DFT results

Calculations on zinc-blende beryllium sulphide [F-43m] (+1.5% (110) biaxial strain, out-of-plane dimension fixed) with EV93 yield a calculated band gap of 3.74 eV. When unstrained BeS (F-43m) is measured, the band gap is 5.5 eV.